Computed values

| Compound | Symmetry | Case | Theory | Density-of-states mass of the holes in HSE06 [mₑ] |
|---|---|---|---|---|
| BaAg2GeTe4 | I222 | - | HSE06 with spin-orbit coupling where it matters, at 300 K | 0.41 |
| Cu4In3AlSe8 | P1 | - | HSE06 with spin-orbit coupling where it matters, at 300 K | 0.98 |
| LaYTe3 | Pnma | carriers: holes | HSE06 with spin-orbit coupling where it matters, at 300 K | 0.64 |
| CdAsP | Pna2_1 | carriers: holes | HSE06 with spin-orbit coupling where it matters, at 300 K | 1.47 |